crystal & system & method & remark & electric quadrupole coupling constant C_Q of the O-17 nucleus [MHz] \\
\hline
non-crystalline InGaZnO4 & O atom (bonded to 1 In, 1 Ga and 1 Zn; 3.28 Å from the defect) at an O vacancy (charge +2; the missing O was bonded to 3 In and 1 Zn; nearest metals In at 2.1 Å, Zn at 2.2 Å, In at 2.4 Å, In at 2.9 Å and Ga at 3.0 Å) & LAK on r²SCAN geometries & such values missed their lab check; a learned potential made the glass & 4.82 \\